DFT results

Calculations on AlB2-type ScB2 [P6/mmm] (-0.5% uniaxial strain along [1-100]) with PBEsol (remark: without LO-TO splitting) yield a highest zone-center phonon frequency of 790 cm⁻¹.

With PBEsol, we obtain for In$_2$GeSiO$_7$ [Cm, monoclinic] (remark: without LO-TO splitting) a highest zone-center phonon frequency of 1055 cm⁻¹.